At the HSE06 level, amorphous Ta45Si37Mg18 oxynitride with 26% N (remark: a learned potential made the glass) shows a calculated E_gap (incl. tail states) of 3.717 eV. At the r2SCAN level, C in an interstitial position in glassy Al₂₀La₂₀O₆₀ (mean of the sampled sites, Fermi energy at the valence band edge, relative to graphitic carbon) (remark: the same calculation in HSE06 failed its lab check; a learned potential made the glass) shows a defect formation energy (q = -2) of 10.16 eV, a defect formation energy (q = -3) of 13.28 eV and a defect formation energy (q = -4) of 16.35 eV. At the r²SCAN+rVV10 level, glassy Te₃₈Se₃₁Sb₁₉Ge₁₂ (remark: a learned potential made the glass) shows a vibrational specific heat (harmonic, T = 500 K) of 0.235 J/g·K and a vibrational specific heat (harmonic, T = 600 K) of 0.236 J/g·K. At the r2SCAN level, a-Zr₇₇P₂₃ (remark: a learned potential made the glass; not converged) shows an absolute thermoelectric power at room temperature of 1.0 uV/K. At the r²SCAN+rVV10 level, glassy Hf₀.₅₄Si₀.₄₆O₀.₈N₀.₈ (remark: a learned potential made the glass) shows a vibrational specific heat (harmonic, T = 100 K) of 0.125 J/g·K, a vibrational specific heat (harmonic, T = 150 K) of 0.189 J/g·K, a vibrational specific heat (harmonic, T = 200 K) of 0.243 J/g·K, a vibrational specific heat (harmonic, T = 250 K) of 0.288 J/g·K, a vibrational specific heat (harmonic, T = 300 K) of 0.324 J/g·K and a vibrational specific heat (harmonic, T = 400 K) of 0.375 J/g·K. According to r2SCAN, Fe at the Ta position in glassy O₇₁.₄₃Ta₂₈.₅₇ (site-averaged) (remark: the same calculation in HSE06 failed its lab check; a learned potential made the glass) has a transition level ε(1-/0) measured from the VBM of 0.81 eV, a transition level ε(2-/1-) measured from the VBM of 1.42 eV, a transition level ε(3-/2-) measured from the VBM of 3.27 eV, a transition level ε(4-/3-) measured from the VBM of 3.97 eV and a transition level ε(2-/0) measured from the VBM of 1.11 eV. At the HSE06 level, C in an interstitial position in glassy Al₄₀O₆₀ (site-averaged) (remark: this method failed its lab check; a learned potential made the glass) shows a transition level ε(2+/3+) measured from the VBM of 0.48 eV, a transition level ε(2+/3+) measured down from the CBM of 4.99 eV, a transition level ε(1+/2+) measured from the VBM of 3.60 eV, a transition level ε(1+/2+) measured down from the CBM of 1.86 eV, a transition level ε(0/1+) measured from the VBM of 3.06 eV and a transition level ε(0/1+) measured down from the CBM of 2.40 eV. At the r²SCAN+rVV10 level, glassy In₂O₃-Ga₂O₃-SnO₂ (26.9 mol% Ga₂O₃ and 14.8 mol% SnO₂, balance In₂O₃) (remark: a learned potential made the glass) shows an electronic dielectric constant εel of 4.22 and a static dielectric constant (electronic + ionic) of 14.7. At the r²SCAN+rVV10 level, glassy Hf₀.₅₁Y₀.₂₈Al₀.₂₁O₀.₇₅N₀.₆₇ (remark: a learned potential made the glass; this method failed its lab check; its conductivities tend to be low) shows a diffuson thermal conductivity (Allen-Feldman) at room temperature of 0.755 W m⁻¹ K⁻¹ and a 300 K thermal diffusivity of 0.326 mm²/s. At the r²SCAN+rVV10 level, glassy Sb₅₄Se₄₆ (remark: a learned potential made the glass) shows an electronic dielectric constant εel of 17.5 and a static dielectric constant (electronic + ionic) of 47.0. At the r²SCAN with HSE06's shift level, amorphous Si68Mg32 oxynitride with 40% N (remark: a learned potential made the glass) shows a calculated band gap energy by the Tauc method of 4.948 eV and a n (λ = 633 nm) of 1.748. According to r2SCAN, glassy Si₀.₆₃Sc₀.₂₇Ti₀.₁O₁.₃₈N₀.₃₂ (remark: a learned potential made the glass) has a form. energy of -2.728 eV per atom. At the r²SCAN+rVV10 level, glassy Se₅₀Ge₃₁As₁₉ (remark: a learned potential made the glass) shows a mean Born effective charge of arsenic of 0.45 e, a mean Born effective charge of germanium of 2.19 e and a mean Born effective charge of selenium of -1.54 e. At the r²SCAN+rVV10 level, glassy Te₇₂Ge₁₉S₉ (remark: a learned potential made the glass) shows a mass density (ρ) of 5.16 g/cm3. According to r²SCAN+rVV10, glassy Hf₀.₅₃Y₀.₄₇O₁.₅₁N₀.₁₇ (remark: a learned potential made the glass) has a vibrational specific heat (harmonic, T = 500 K) of 0.371 J/g·K and a vibrational specific heat (harmonic, T = 600 K) of 0.382 J/g·K. According to r²SCAN+rVV10, glassy Hf₁₈.₁₈La₁₈.₁₈O₆₃.₆₄ (remark: a learned potential made the glass) has an electronic dielectric constant εel of 4.26 and a static dielectric constant (electronic + ionic) of 25.0.